DFT results

single interstitial Pt atom in a-Ru50Zr50, relaxed from the largest voids, mean over sites by r2SCAN meta-GGA (remark: this method missed its lab check; a learned potential made the glass; single hops understate the barrier to diffusion) -> smallest single-jump activation barrier 1.26 eV
single interstitial In atom in a-Ta40W35Si25, relaxed from the largest voids, mean over sites by PBEsol on r2SCAN geometries (remark: the same calculation in r2SCAN missed its lab check; a learned potential made the glass; some hops end in hardly any well; single hops understate the barrier to diffusion) -> smallest single-jump activation barrier 1.56 eV